When the gas-phase dissociation VF5⁺ → VF4⁺ + F is calculated with ωB97M-V//ωB97X-D3(BJ) (remark: not checked against measurements), the E_diss at 0 K is 0.15 eV.
We ran PW6B95-D3(BJ)//ωB97X-D3(BJ) on the reactant complex of the gas-phase ligand exchange TaBr5 + SiH3N(CH3)2 → Ta(N(CH3)2)Br4 + SiH3Br (singlet) (remark: not checked against measurements) and found that its 298 K enthalpy referenced to the isolated reactants is -75.1 kJ mol⁻¹.
We ran rev-vdW-DF2 on adsorbed pyridine on the bare Cu(111) surface (coverage 1.14 per nm², intact) and found that its shortest bond length between an N atom of the adsorbate and an Cu atom of the surface is 2.08 angstrom.
We ran r²SCAN+rVV10//PBE0-D3(BJ) on the gas-phase reaction Al(N(CH3)2)Br2 → Al(N(CH3)2)Br + Br (remark: not checked against measurements) and found that its ΔH_r(T = 298 K) is 416.5 kJ mol⁻¹.
We ran r²SCAN ΔSCF on an In atom (neighbours O at 2.06, 2.11, 2.14, 2.20, 2.28 and 2.62 Å; nearest metal Ga at 3.01 Å) in non-crystalline In–Ga–Zn oxide with [In]:[Ga]:[Zn] = 1:4:1 (defect-free, quenched sample 2) (remark: not checked against measurements; a learned potential made the glass) and found that its core-electron binding energy shift ΔCEBE of In 3d from the In mean in the defect-free film is -0.45 eV.
When an O atom (bonded to 1 In, 1 Ga and 1 Zn; 3.22 Å from the defect) at an O vacancy (charge +2; the missing O was bonded to 2 In, 1 Ga and 1 Zn; nearest metals In at 2.3 Å, In at 2.3 Å, Zn at 2.5 Å, Ga at 2.9 Å and In at 3.3 Å) in non-crystalline In–Ga–Zn oxide with [In]:[Ga]:[Zn] = 5:1:3 is calculated with r2SCAN (remark: such values missed their lab check; a learned potential made the glass; the structure isn't a minimum in HSE06; includes a lasting rearrangement of the glass), the C_Q (e²qQ/h) of ¹⁷O is 5.58 MHz and the electric-field-gradient (EFG) asymmetry η is 0.73.
When the reaction CH3CH2O* → CH3CHO* + H* on Mo(110) is calculated with harmonic transition-state theory on optB88-vdW//rev-vdW-DF2 (remark: the same calculation in rev-vdW-DF2 missed its lab check on barriers), the base-10 logarithm of the forward reaction rate constant in s⁻¹ at 200 °C is 4.9, the base-10 logarithm of the forward reaction rate constant in s⁻¹ at 300 °C is 6.3, the base-10 logarithm of the forward reaction rate constant in s⁻¹ at 400 °C is 7.3 and the lg(k_rev/s⁻¹) at 300 °C, site-normalised, unit coverages is 5.0.
When missing oxygen atom in amorphous Ga-Zn oxide with an Ga-to-Zn atomic ratio of 2:1 (168-atom sample no. 8, Fermi level at the conduction band minimum, against ½O2) is calculated with r2SCAN (remark: a learned potential made the glass; not checked against measurements), the E_form (q = 0, most stable site) is 2.71 eV.
We ran rev-vdW-DF2 on r²SCAN+rVV10 geometries on one HF molecule in carbon-doped oxide (SiCOH) with one CH3 per Si (amorphous Si22C22O33H66 model) (remark: not checked against measurements; the glass is a bond-switching model) and found that its binding energy at the deepest site in the host (free gas as zero, negative if bound, median across 5 cells) is -0.51 eV.
When adsorbed SiBr3N(CH3)2 on Si-terminated TaSi2(10-12) is calculated with rev-vdW-DF2 (remark: this method missed its lab check), the adsorption energy (negative values indicate binding) is -0.80 eV and the formation energy against CH4(g), NH3(g), SiH4(g), HBr(g) and H2(g) is -1.75 eV.
When initially bare α-Al2O3(0001), after replacing 2.9 O per nm² by 2 Br each (1.37 nm² cell) is calculated with HSE06//r²SCAN+rVV10 (remark: a rebuilt layer, which a real surface needn't reach), the vacuum-level shift ΔE_vac from the unmodified surface, with the slab-interior potential as reference is 3.15 eV.
We ran r2SCAN on an O atom (bonded to 2 Ga; to 1 In and 2 Ga without the defect; 2.39 Å from the defect) at an O vacancy holding one H (charge +1; as H on metal; the missing O was bonded to 1 In and 2 Ga; nearest metals Ga at 2.1 Å, In at 2.3 Å, Ga at 2.7 Å, Ga at 3.3 Å and In at 3.5 Å) in a-In-Ga-O (cation ratio In:Ga = 3:1) (remark: such values missed their lab check; a learned potential made the glass) and found that its C_Q (e²qQ/h) of ¹⁷O is -4.52 MHz and its electric-field-gradient (EFG) asymmetry η is 0.75.
When HfCp2Me2 adsorbed on bare α-MoO3(010) (coverage 0.77 per nm², intact) is calculated with r²SCAN+rVV10 (remark: partly dissociated, with a bond stretched by over 18%; the gap nearly closes, so it's sensitive to the cell and method; at best metastable, as a reacted form is lower in r2SCAN+rVV10), the adsorbate net charge from Bader analysis is 1.43 e, the E_vac(after adsorption) − E_vac(before adsorption) is -1.76 eV and the absolute Hirshfeld spin moment of the adsorbate is 0.01 Bohr magnetons.
We ran optB86b-vdW on r²SCAN geometries on Ru on Mo's site in MoC (space group P-6m2) (remark: not checked against measurements) and found that its Ru impurity formation energy, referenced to bulk Ru and bulk Mo is 0.98 eV.
When an O atom (bonded to 2 In and 1 Ga; 3.93 Å from the defect) at interstitial H (charge -1; as a hydroxyl; nearest metals Ga at 2.3 Å, In at 2.5 Å, Ga at 2.6 Å, In at 2.8 Å and Ga at 2.9 Å) in non-crystalline In–Ga–Zn oxide with [In]:[Ga]:[Zn] = 1:2:1 is calculated with LAK on r²SCAN geometries (remark: such values missed their lab check; a learned potential made the glass; it may ionize in a larger cell; metals trap two of the electrons, and in HSE06 such forms are almost never as stable as charge +1; includes a lasting rearrangement of the glass), the C_Q (e²qQ/h) of ¹⁷O is 4.27 MHz.
When the reaction Y-O + HF → Y-F + H-O of one molecule with one Y-O bond in amorphous Y2Si2O7 (at one 2.41 Å bond picked for a low transition state, with the attacked Y bonded to 8 O, and the leaving O to 1 Si and 3 Y at angles of 96°, 101° and 151° to the bond, in the product) is calculated with r²SCAN+rVV10 (remark: a learned potential made the glass; other bonds change too; the molecule falls apart with no barrier; the attacked bond doesn't fully break), the attacked-Y Bader charge is 2.34 e, the net atomic charge of the leaving O from Bader analysis is -1.51 e, the q_Bader(F of the molecule) is -0.80 e and the Bader charge on the transferred H atom is 0.66 e.
When perovskite SrTiO3 with 1 Zr for Ti in 4 formula units ((001) film at -3% biaxial strain, space group P4, pseudocubic axes a ≤ b, single domain at 0 K and fixed strain) is calculated with PBEsol (remark: the same calculation in r2SCAN+rVV10 missed its lab check; for one orientation of the dopants; the cell is polar, so this may be a frozen ferroelectric's response; omits the quantum motion that keeps real SrTiO3 non-polar), the secant permittivity along the film normal between ±1 MV/cm is 42.8, the change in out-of-plane polarization from 0 to 1 MV/cm, for the stiffer sign of the field is 3.57 μC/cm2 and the stored energy density U (E = 1 MV/cm, out of plane, stiffer polarity) is 1.75 J/cm³.
When interstitial H in amorphous In-Zn oxide (In:Zn = 2:1) (168-atom sample no. 8) is calculated with HSE06 + transition-state theory with r²SCAN prefactors (remark: a learned potential made the glass; the activation energy is too high, to judge by measurements; corrected for the glass's own relaxation), the log10 D (cm²/s) at 100 °C, q = +1 is -17.9, the log10 D (cm²/s) at 200 °C, q = +1 is -14.3, the log10 D (cm²/s) at 300 °C, q = +1 is -11.9 and the log10 D (cm²/s) at 400 °C, q = +1 is -10.3.
We ran PBE0-D3(BJ)//ωB97X-D3(BJ) on gaseous ReO2H (name: hydridodioxorhenium) (remark: not checked against measurements) and found that its vertical photodetachment energy of the anion is 2.50 eV.
We ran r²SCAN+rVV10 on a free-standing (101) film of 6 cation layers cut from rutile (P42/mnm) TiO2 (at +2% biaxial strain, bare) (remark: not checked against measurements) and found that its effective coordination number in cation layer 1 from the surface, averaged over both faces is 4.1, its effective coordination number in cation layer 2 from the surface, averaged over both faces is 5.6 and its effective coordination number in cation layer 3 from the surface, averaged over both faces is 5.65.
We ran r²SCAN-D4//rev-vdW-DF2 on solid Ti(C15H27NSi)(C4H6) (C15H27NSi has SMILES Cc1c(C)c(C)[c-]([Si](C)(C)[N-]C(C)(C)C)c1C, C4H6 has SMILES C=CC=C) (molecular crystal, space group P212121, 4 formula units per primitive cell, an ordered model of a disordered crystal) (remark: the same calculation in rev-vdW-DF2 missed its lab check on differences between like compounds) and found that its energy of sublimation in the static-lattice approximation is 110.5 kJ mol⁻¹, its heat of sublimation at 298 K (approximated as static energy − 2RT) is 105.5 kJ mol⁻¹ and its van der Waals (D4) contribution to the static-lattice sublimation energy is 74.6 kJ mol⁻¹.
We ran r²SCAN+rVV10 on Cu_6 on tetragonal W2N (β-Mo2N type), clean (001) surface (lowest form found, unreacted with the surface) (remark: this method missed its lab check; the slab's magnetism may be an artefact; the surface is metastable, as it has a lower form; the flat form isn't level) and found that its formation energy per atom with respect to bulk metal is 0.14 eV, its average binding energy per atom of the supported cluster, free-atom reference (positive = bound) is 3.99 eV, its energy to split into supported clusters of 4 and 2 atoms is 0.92 eV and its energy to split into supported clusters of 3 and 3 atoms is 0.63 eV.
We ran rev-vdW-DF2//r²SCAN+rVV10 on EtNH2 adsorbed on Si(100)-(2×1), with one H on each dimer atom (coverage 0.85 per nm², intact) (remark: not checked against measurements) and found that its E_ads (negative for stable adsorption) is -0.30 eV.
When K3Hg11 (space group Immm) (r2SCAN structure, axes a < b < c) is calculated with LAK, the ballistic conductance per unit area across the (111) plane is 0.253 ×10¹⁵ S/m².
When an ordered monolayer of the sulfonic acid C4H10O3S (R-SO3H → RSO3* + H*, R = butyl, H* on a surface anion) on bare Cu2O(111) surface (4.84 molecules per nm², 3 per cell) is calculated with r²SCAN+rVV10 on rev-vdW-DF2 geometries (remark: not checked against measurements; a non-stoichiometric surface may be more stable; not every molecule is bonded to the surface; protons moved, so the layer isn't quite the equation's product; includes a rearrangement of the surface), the reaction energy per molecule relative to the uncoated surface and gas-phase molecules (negative = favorable) is -2.04 eV.
When LiRuGa2 (space group Fm-3m, no. 225) (r2SCAN structure) is calculated with PBEsol + Boltzmann transport with a constant relaxation time (remark: the same calculation in r2SCAN missed its lab check on Hall coefficients for a constant mean free path; the mean Hall coefficient's sign depends on the scattering that is assumed), the initial slope dρ_H/dB of the ordinary Hall resistivity at 295 K (negative if electron-like) is 0.407 ×10⁻¹⁰ m³/C.
We ran rev-vdW-DF2//r²SCAN+rVV10 on the reaction OH(surface) + 1/2 Br2(g) → Br(surface) + 1/2 O2(g) + 1/2 H2(g) on Br-substituted a-HfO2, 5.0 of the initial 6.7 OH per nm² exchanged for Br (1.20 nm² cell) (remark: not checked against measurements; a rebuilt layer, which a real surface needn't reach; one patch of a glass that a learned potential made) and found that its mean ΔE_rxn from zero up to this coverage is 1.75 eV.
We ran r2SCAN on an In atom (bonded to 5 O and 1 H; to 6 O without the defect; 2.19 Å from the defect) at interstitial H (charge -1; as H on metal; nearest metals In at 1.9 Å, In at 2.2 Å, Ga at 2.6 Å, Ga at 2.6 Å and Zn at 2.8 Å) in amorphous InGaZnO4 (a-InGaZnO4) (remark: such values missed their lab check, which had only other elements; a learned potential made the glass; usually not the lowest form at this charge) and found that its ¹¹⁵In NMR quadrupolar coupling parameter C_Q is -155 MHz and its electric-field-gradient (EFG) asymmetry η is 0.07.
When A15 Mo3Al is calculated with rev-vdW-DF2, the heat of formation is -0.23 eV/atom.
When dissociative electron attachment to gas-phase SbO(OH)2 forming OH⁻ and SbO(OH) is calculated with CCSD(T)//ωB97X-D3(BJ) (remark: not checked against measurements), the 0 K thermochemical threshold energy is -0.01 eV.
We ran CCSD(T)//ωB97X-D3(BJ) on loss of a neutral Zn atom on electron ionization of gaseous Zn(CF3) to leave CF3⁺ and 2 free electrons (remark: not checked against measurements) and found that its 0 K thermochemical threshold energy is 9.80 eV.
When O_i near the a-Al2O3/a-InGa3Zn2O8 interface (1.6 Å into the amorphous InGa3Zn2O8 from interface 2, bonded to 1 O at charge +2, bonded to 2 Ga + 1 Zn at charge -2, Fermi level at the VBM of amorphous InGa3Zn2O8, against O2 molecules) is calculated with HSE06 (remark: one site in one model; includes a wider rearrangement of the stack; not converged with the cell's size; not checked against measurements), the formation energy of the +2 charge state is -2.00 eV.